Calculated properties

## monoclinic hafnium oxide, Zr on the Hf site adjacent to Zr on the Hf site, N↑ − N↓ equivalent to 0 μB at q = 0 and 1 μB at q = -1
HISS results
remark: such values missed their lab check
reorganization energy in charge state 0, from the optimized geometry of charge state -1: 1.01 eV
Huang–Rhys factor in charge state 0, starting from the geometry of charge state -1: 22
effective phonon energy at charge 0, 0/-1 configuration coordinate: 39 meV
effective phonon energy at charge -1, 0/-1 configuration coordinate: 36 meV